| Crystal | Space group | Case | Functional | Remark | Δρ_⊥/ρ_0 (orbital, averaged over three axes, Bλ = 100 T·nm) [%] | Δρ_⊥/ρ_0 (orbital, averaged over three axes, Bλ = 1000 T·nm) [%] | Orbital magnetoresistance with field parallel to current (average of three axes, B times mean free path = 100 T nm) [%] | Orbital magnetoresistance with field parallel to current (average of three axes, B times mean free path = 1000 T nm) [%] |
|---|---|---|---|---|---|---|---|---|
| Ta2OsB2 | P4/mnc | r2SCAN structure | PBEsol + Boltzmann transport with a constant mean free path | not checked against measurements | 4.2 | 86 | 2.2 | 33 |
| ordered Mg0.625Hg0.375 | P6_3/mcm | r2SCAN-optimized geometry | HSE06 + Boltzmann transport with a constant mean free path | not checked against measurements | 6.5 | 100 | 3.3 | 34 |
| LaCo2B2 | I4/mmm | r2SCAN-optimized geometry | r2SCAN + Boltzmann transport with a constant mean free path | not checked against measurements | 0.72 | 19 | 0.35 | 9.9 |
| LiCaGe2 | Pnma | r2SCAN-relaxed structure, b < a < c | r2SCAN + spin-orbit coupling + Boltzmann transport with a constant mean free path | not checked against measurements | 1.6 | 40 | 0.18 | 4.3 |
| BaRh2Si2 | P2_1/c | crystal structure from r²SCAN, cell edges b, c, a in order of increasing length | PBEsol + Boltzmann transport with a constant mean free path | not checked against measurements | 2.1 | 72 | 1.0 | 21 |
| L21 Pd2ZrAl | - | r2SCAN-optimized geometry | r2SCAN + spin-orbit coupling + Boltzmann transport with a constant mean free path | not checked against measurements; the lattice has imaginary phonons at 295 K in one or more functionals | 1.3 | 43 | 0.82 | 14 |
| HfNiGe | Pnma | r2SCAN-relaxed structure, b < a < c | r2SCAN + spin-orbit coupling + Boltzmann transport with a constant mean free path | not checked against measurements | 6.0 | 140 | 0.81 | 8.9 |
| LuRh3B2 | P6/mmm | r2SCAN structure | r2SCAN + Boltzmann transport with a constant mean free path | not checked against measurements | 1.5 | 48 | 0.72 | 15 |
| BaOs2P2 | I4/mmm | r2SCAN-optimized geometry | r2SCAN + Boltzmann transport with a constant mean free path | not checked against measurements | 0.50 | 30 | 0.17 | 5.0 |
| Mg5Tl2 | Ibam | at the r2SCAN equilibrium geometry, lattice constants ordered c < a < b | HSE06 + Boltzmann transport with a constant mean free path | not checked against measurements | 4.8 | 78 | 2.5 | 29 |
| A15 Mo3Ge | Pm-3n | r2SCAN-optimized geometry | HSE06 + Boltzmann transport with a constant mean free path | not checked against measurements | 2.0 | 36 | 0.31 | 3.3 |
| B2 MgAu | - | r2SCAN-optimized geometry | PBEsol + Boltzmann transport with a constant mean free path | not checked against measurements | 0.55 | 19 | 0.17 | 5.6 |
| TaTe4 | P4/mcc | r2SCAN structure | HSE06 + Boltzmann transport with a constant mean free path | not checked against measurements; without dispersion, so weakly bound layers or chains may lie too far apart | 1.4 | 32 | 0.71 | 18 |
| LaRhGe2 | Cmcm | r2SCAN structure, axes c < a < b | r2SCAN + spin-orbit coupling + Boltzmann transport with a constant mean free path | not checked against measurements | 2.1 | 46 | 0.82 | 20 |
| rutile TaO2 | - | r2SCAN-optimized geometry | HSE06 + Boltzmann transport with a constant mean free path | not checked against measurements; the lattice has imaginary phonons at 295 K in one or more functionals | 0.20 | 12 | 0.079 | 3.4 |
| silver subfluoride (Ag2F) | - | r2SCAN-optimized geometry | r2SCAN + spin-orbit coupling + Boltzmann transport with a constant mean free path | not checked against measurements | 0.13 | 10 | 0.031 | 2.5 |